{"formula": "(101̄0) hcp cadmium surface", "sg": "P6₃/mmc, hexagonal", "case": "film thickness 5.1 Å", "observed": "bulk Cd (P63/mmc): band gap = 0 eV (a metal, no gap)", "xc": "RPBE+D3", "calculated energy band gap [eV]": 0.00}